HSE06-D3(BJ)//r2SCAN+rVV10 run on hydrogen-terminated silicon (111) with one Si-H bond per top-layer atom, etch step (*Si)Si(OH)3 + HF(g) → *SiH + SiF(OH)3(g) (HF breaking the last Si-Si back bond), A_cell = 1.15 nm² (remark: its k-points omit Γ, so the gap may be too wide) finished: slab LUMO energy vs. vacuum after reaction, with any gas-phase product removed = -3.42 eV
HSE06-D3(BJ)//r2SCAN+rVV10 run on low-cristobalite SiO2(101) carrying 4.9 single (Q³) SiOH groups per 100 Å², reaction O-InMe2* + O → O-InMe(CH2)* + OH (hydrogen abstraction by a radical; following O-H* + InMe3 → O-InMe2* + CH4; the grafted In is bonded to one O and one OH of the surface), A_cell = 1.63 nm² finished: energy of the slab's lowest unoccupied state relative to the vacuum level after reaction and removal of any gas-phase product = -3.23 eV
r2SCAN+rVV10 run on (2×1) phase of Cl-capped Si(001), reaction BH3(g) + Cl* → BH2* + HCl(g) (exchange with a surface group; the two bonds swap partners) at a surface Ge atom next to Si, A_cell = 2.36 nm² (remark: its k-points omit Γ, so the gap may be too wide) finished: energy of the slab's lowest unoccupied state relative to the vacuum level after reaction and removal of any gas-phase product = -4.45 eV
r2SCAN+rVV10 run on hydrogen-terminated germanium (111) with one Ge-H bond per top-layer atom, etch step (*Ge)3GeH + HF(g) + HF(g) → (*Ge)3GeF + HF(g) + H2(g) (HF replacing H, with a second HF as the proton's relay), A_cell = 1.25 nm² (remark: its k-points omit Γ, so the gap may be too wide) finished: slab LUMO energy vs. vacuum after reaction, with any gas-phase product removed = -3.51 eV